Computed values

According to DFT (LDA), delafossite AgAlO2 [R-3m] (+1.5% uniaxial strain along [11-20], other dimensions held) has a theoretical direct band gap of 2.762 eV. According to DFT-HSE06, Sr₂BiSbO₆ [No. 148] has a theoretical direct band gap of 4.081 eV and a hole eff. mass (directional harmonic avg.) of 0.915 m₀. At the rev-vdW-DF2 level, ZnSnSSe [No. 186] shows a theoretical direct band gap of 0.998 eV. According to RS-DDH, C10H5ClO3 [P-1] has a theoretical direct band gap of 5.370 eV. According to DFT-r2SCAN, Ag₅HCl₄ [No. 139] (cell parameters taken from Na₅HCl₄) has a theoretical direct band gap of 1.568 eV. According to DFT-HSE06, Ga₅AlP₂Sb₄ [No. 5] ((001)-plane biaxial strain: -1.6%) has a theoretical direct band gap of 1.277 eV. At the DD-r2SCANH level, tetragonal SrZrO₃ [No. 140] shows a theoretical direct band gap of 6.096 eV. At the WC level, MgZnS₂ [No. 115] ((001)-plane biaxial strain: -0.75%) shows a theoretical direct band gap of 2.533 eV.